HfO2 with a four-coordinated vacancy next to titanium under Δμ(O) = −4 eV conditions; DFT-HSE06; E_rel (first electron): 1.10 eV; optical trap depth of the first electron: 3.52 eV
threefold oxygen vacancy next to both dopants in (Si, La) co-doped ZrO2 at Δμ(O) = −3 eV; VASP (PBEsol, Makov-Payne); E_rel (first electron): 0.936 eV; optical trap depth of the first electron: 1.37 eV; effective correlation energy U_eff: -0.409 eV; binding energy E_b: 1.97 eV
fourfold O beside Sn and Nb in Y2O3 at Δμ(O) = −3 eV; VASP (PBEsol, Makov-Payne); E_rel (first electron): 1.12 eV; optical trap depth of the first electron: 2.88 eV; effective correlation energy U_eff: -0.415 eV